DFT results

MgB<sub>2</sub>F<sub>8</sub> (R-3, #148); r2SCAN+U, scaled to measurement; energy of Mn²⁺'s emission from r2SCAN+U: 2.24 eV
ZnCaOS (P6<sub>3</sub>mc, #186); r2SCAN+U, scaled to measurement; energy of Mn²⁺'s emission from r2SCAN+U: 2.07 eV
CdRbPO<sub>4</sub> (P6<sub>3</sub>, #173); r2SCAN+U, scaled to measurement; energy of Mn²⁺'s emission from r2SCAN+U: 2.35 eV
cesium magnesium tungsten oxide Cs<sub>2</sub>Mg<sub>2</sub>W<sub>3</sub>O<sub>12</sub> (P2<sub>1</sub>3, #198), ion: Mn2+; r2SCAN+U, scaled to measurement; energy of Mn²⁺'s emission from r2SCAN+U: 1.82 eV
CdTaBF<sub>10</sub> (P2<sub>1</sub>/c, #14); r2SCAN+U, scaled to measurement; energy of Mn²⁺'s emission from r2SCAN+U: 2.54 eV
LiZnAsO4 (R3); r2SCAN+U, scaled to measurement; energy of Mn²⁺'s emission from r2SCAN+U: 2.46 eV
Suzuki-type MgNa<sub>6</sub>Cl<sub>8</sub>; r2SCAN+U, scaled to measurement; energy of Mn²⁺'s emission from r2SCAN+U: 1.99 eV
calcite CaCO3 (R-3c); r2SCAN+U, scaled to measurement; energy of Mn²⁺'s emission from r2SCAN+U: 1.97 eV